DFT results

rev-vdW-DF2 gives Si-terminated IrSi(011) with one Ir atom 0.6 Å below the surface replaced by Ni (indices refer to a cell with b < a < c) a height of the nickel atom over the uppermost atoms of the pristine surface of -0.70 angstrom, a Ni off-centering distance of 0.12 angstrom, a distance from the nickel atom to its nearest silicon neighbor of 2.31 angstrom, a distance from the nickel atom to its nearest iridium neighbor of 2.71 angstrom, a Bader charge on Ni of -0.26 e and a largest atomic displacement in the host lattice of 0.11 angstrom.